Formula	Space group	Functional	Remark	Result
InSc3Y3N7	#160	PBEsol	doubtful: the gap is so narrow that the bands may be inverted	CBM effective mass 0.31 m_e
Fe2Co2N	P4/mmm	PBE	-	unit-cell parameter a 3.786 Å; lattice parameter c 3.684 Å; calculated density 7.657 g/cm3; average nearest-neighbor distance ⟨d_NN⟩ 2.022 Å; shortest N nearest-neighbour distance 1.842 Å; maximum first-shell bond length around nitrogen 1.893 Å